{"formula": "Hf2TiNb3O9N3", "sg": "P21", "case": "(301) surface", "xc": "r²SCAN", "E_surf [J/m2]": 1.5}
{"formula": "cubic BaKNbO₆Sn", "sg": "F-43m", "xc": "r²SCAN", "total magnetic moment per atom [μB per atom]": 0.0}
{"formula": "monoclinic CuGaO₆Ti₂", "sg": "C2/m", "xc": "r²SCAN", "calculated density [g/cm^3]": 4.26, "formation energy ΔEcp relative to the most competing phases [meV per atom]": 135, "cohesive energy of the solid [eV per atom]": 5.78}
{"formula": "rhombohedral S₃Sn₂", "sg": "R-3m", "xc": "r2SCAN+rVV10", "calculated density [g/cm^3]": 4.80, "formation energy ΔEcp relative to the most competing phases [meV per atom]": 75, "cohesive energy of the solid [eV per atom]": 3.68, "DOS at the Fermi level [per eV per atom]": 0.23, "measured": "S3Sn2 (ottemannite, Pnma): density = 4.806 g/cm³ (calculated from X-ray cell)"}
{"formula": "trigonal AcGaN₂", "sg": "P3₁21", "xc": "DD-r2SCANH with spin-orbit coupling", "DD-r2SCANH minimum direct gap minus fundamental gap [eV]": 0.23}
{"formula": "tetragonal Al₂CO", "sg": "I-42d", "case": "(110) surface", "xc": "r2SCAN+rVV10", "ionization potential (IP) [eV]": 5.1}
{"formula": "cubic Al₄Cu₃Ga₃", "sg": "Im-3m", "case": "(111) surface", "xc": "r²SCAN", "electron work function [eV]": 4.2}
{"formula": "monoclinic Co₃Cu₁₃Mg₆O₂₆RhSb₃", "sg": "C2", "xc": "r2SCAN+U", "formation energy ΔEcp relative to the most competing phases [meV per atom]": 24}
{"formula": "monoclinic CsGeHgKTe₄", "sg": "C2/c", "xc": "r2SCAN+rVV10", "theoretical energy gap [eV]": 0.9}
{"formula": "MnCuSi2P4", "sg": "I-4", "xc": "r²SCAN", "E_form [eV per atom]": -0.3}
{"formula": "ZnCo2O4", "sg": "R3m", "xc": "r²SCAN", "remark": "the magnetic order is undecided", "maximum on-site magnetic moment [μ_B]": 2.60, "saturation magnetization [T]": 0.35, "energy change from FM to the most stable non-FM ordering [meV per magnetic atom]": -1}
{"formula": "Sr2RhCd", "sg": "Fm-3m", "xc": "r²SCAN", "E_form [eV per atom]": -0.2}